Calculated properties

Formula & Space group & Case & Functional & ¹⁷O principal hyperfine coupling constant (smallest in magnitude) [MHz] & ¹⁷O A-tensor eigenvalue of intermediate magnitude [MHz] & Oxygen-17 hyperfine interaction tensor eigenvalue farthest from zero [MHz] & Core spin-polarisation contribution to A_iso(¹⁷O) [MHz] \\
\hline
alpha-quartz SiO2 & P3221 & Zr on Si's site next to a vacancy of Si, charge -1, spin 1/2, about C1 symmetry, nucleus: O with 1 O at 1.32 Å and 1 Si at 1.71 Å, 1.32 Å from the atom with the most spin & HSE & 24.6 & 28.8 & -142 & 44.1 \\
baddeleyite-type HfO₂ & - & H at an interstitial site paired with substitutional La on the Hf site, charge +1, spin 1/2, about C1 symmetry, nucleus: O with 1 O at 2.09 Å and 4 Hf at 2.20 to 2.47 Å, 2.09 Å from the atom with the most spin & HSE & -1.16 & -2.14 & -224 & 63.4 \\